Simulation summary

Task: estimate the one-shot HSE06 on r2SCAN+rVV10 orbitals and geometries result for a free-standing (211) slab of antipolar orthorhombic (Pbca) ZrO₂ with 5 cation layers (reference cell for hkl: 10.1 × 5.3 × 5.1 Å, adsorbate loading per face: 4 H₂O per 91 Å²) (remark: not checked against measurements).
Answer: E_rel w.r.t. monoclinic P21/c bulk and H₂O(g) at 0 K 153.1 meV per cation and total energy of the corresponding bulk phase relative to the bulk m-phase (P21/c) 54.5 meV per cation

Q: What does r2SCAN+rVV10 give for an m-Hf₀.₅Zr₀.₅O₂ (001) slab in vacuum (P21/c, 4 cation layers) (alternating Hf and Zr planes, 2 H₂O adsorbed per 27 Å² cell on each surface) (remark: not checked against measurements)?
A: The E_rel w.r.t. monoclinic P21/c bulk and H₂O(g) at 0 K is -19.3 meV per cation and the total energy of the corresponding bulk phase relative to the bulk m-phase (P21/c) is 0.4 meV per cation.

Q: What does r2SCAN+rVV10 give for an m-HfO₂ (111) slab in vacuum (P21/c, 8 cation layers) (adsorbate density 4 H₂O/49 Å² on each face) (remark: not checked against measurements)?
A: The E_rel w.r.t. monoclinic P21/c bulk and H₂O(g) at 0 K is -29.5 meV per cation.